DFT results

Compound & System & Theory & Remark & BE(Ru 3d5/2) relative to the Fermi edge with single-line experimental calibration [eV] & Ru 3d5/2 CLS relative to the substrate component [eV] \\
\hline
pristine Ru(0001) & surface Ru atom (bonded to H and 9 Ru, and to C of the adsorbate; 0.1 Å above the adsorbate-free surface's top heavy atom; one of 4 alike) beside reacted HfCp2Me2 (split into C11H13Hf (on Ru) and CH3 (on Ru)), coverage = 0.99/nm2 & PBEsol ΔSCF on r²SCAN+rVV10 geometries & its lab check passed, but had no case like this; other products may be lower & 279.75 & -0.24 \\